initially bare (110)-oriented InP after a surface uptake of 8.2 × 10¹⁴ HBr/cm², A = 1.47 nm² per surface cell / HSE06//r2SCAN+rVV10 (remark: a rebuilt layer, which a real surface needn't reach; r2SCAN+rVV10 missed its lab check on level shifts) / surface-modification-induced change in vacuum level relative to the electrostatic potential at the slab center: 0.35 eV
pristine (-111) facet of monoclinic-phase ZrO2, etch step COF2(g) → COF (on 1 O and 1 Zr) + F (on 1 Zr) (COF2 breaking its C-F bond), 1.33 nm² slab model / RPBE//r2SCAN+rVV10 (remark: not checked against measurements) / reactant adsorption energy (negative if bound): 0.20 eV / reaction energy from separated reactants to product: -1.83 eV
Cu-Cu contact between fcc (001) faces with interfacial N at 7 at/nm², written bottom/top, parallel close-packed rows / RPBE (remark: the same calculation in r2SCAN missed its lab check; an idealized interface) / work of separation for the easiest cleavage plane: 1.07 J/m2
hydroxylated (001) surface of monoclinic HfO2 with 7.6 bridging OH groups per nm², surface Hf atom (bonded to 7 O; 1.5 Å below the surface's top heavy atom; one of 4 alike) / r2SCAN ΔSCF on r2SCAN+rVV10 geometries (remark: its lab check passed, but had no case like this; less sure for a transition metal in a compound) / ΔBE(Hf 4f7/2) vs. the substrate peak: 0.15 eV / initial-state contribution to the Hf 4f7/2 core-level shift relative to the substrate peak: -0.04 eV / Hf 4f7/2 XPS shift due to final-state effects, measured from the substrate's own peak: 0.19 eV
reaction Co(Me-amd)2* + O* → Co(CH3NC(CH3)NCH2)(Me-amd)* + OH* on Co(0001), Me-amd: N,N'-dimethylacetamidinate / RPBE//rev-vdW-DF2 (remark: this method puts whole depositions too far uphill) / reaction energy at infinite separation of the adsorbed species: 0.57 eV
Ru (0001), bare, (cyclopentadienyl)tris(dimethylamido)hafnium adsorbed on a full inhibitor layer of 1,3-dimethylimidazol-2-ylidene (bound by IMe → C5H7N2* + ½ H2; 3.8 per nm²), slab cell with a surface area of 1.57 nm² / transition-state theory on optB88-vdW//r2SCAN+rVV10 (remark: not checked against measurements; with estimated vibrations) / log10(k_des/s⁻¹) for molecular desorption at 150 °C: 10.2 / log10(k_des/s⁻¹) for molecular desorption at 250 °C: 11.9 / log10(k_des/s⁻¹) for molecular desorption at 350 °C: 13.1
an isolated pair of neutral Si and Ru atoms, lowest electronic state found, the interaction energy over the bare nuclei's repulsion / scalar-relativistic r2SCAN (remark: not checked against measurements) / screening function Φ(R = 1.1 Å): 0.00730 / screening function Φ(R = 1.2 Å): 0.00476 / screening function Φ(R = 1.3 Å): 0.00301 / screening function Φ(R = 1.4 Å): 0.00180 / screening function Φ(R = 1.5 Å): 0.000898 / screening function Φ(R = 1.6 Å): 0.000233
originally pristine α-quartz SiO2(0001) siloxane surface that has adsorbed 3.5 HF per square nanometer, A = 1.44 nm² per surface cell / r2SCAN+rVV10 (remark: a rebuilt layer, which a real surface needn't reach) / mean atoms-in-molecules (AIM) charge by Bader partitioning for added F with Si coordination number 1: -0.87 e / d_F-Si (avg.), added F bound to 1 Si: 1.587 Å